DFT results

GFN1-xTB (tight binding) run on ZrS3 (Cmcm) (remark: doubtful: it relaxed to a cell whose proportions differ from the given one's by over 8%) finished: average volume per atom = 19.1 Å³ per atom
rev-vdW-DF2 run on Ca3Ag2Sn2As4 (P-3m1) finished: average volume per atom = 25.1 Å³ per atom